First-principles data

formula  space group  theory  atomic volume [Å³/atom]
CaAu2GaSn  P4/nmm  DFT (r2SCAN)  22.2
rhombohedral GaPd2La  R-3m, No. 166  DFT (r2SCAN)  20.7
Cs3SnPSe7  P-1  r2SCAN+rVV10  34.9
Ba2Au3Ga6  P-62m  DFT (r2SCAN)  22.9